Calculated properties

| Crystal | Space group | System | Method | Remark | Result |
|---|---|---|---|---|---|
| amorphous InGaZnO₄ (a-InGaZnO₄) | - | O atom (bonded to 2 In and 1 Ga; 2.82 Å from the defect) at interstitial H (charge -1; as H on metal; nearest metals Ga at 1.6 Å, Zn at 2.9 Å, Ga at 3.2 Å, In at 3.2 Å and Ga at 3.3 Å) | r2SCAN | such values missed their lab check; a learned potential made the glass; usually not the lowest form at this charge | ¹⁷O NMR quadrupolar coupling parameter C_Q 3.76 MHz; EFG tensor asymmetry 0.56 |
| quartz (silica) | P3₂21, #154 | germanium replacing silicon complexed with nitrogen replacing oxygen, charge +1, C1 symmetry, atom: the defect's N, with 1 Si and 1 Ge as neighbours | RPBE at r2SCAN's lattice | - | ω_E (stiffest axis, all other atoms clamped) 786 cm⁻¹ |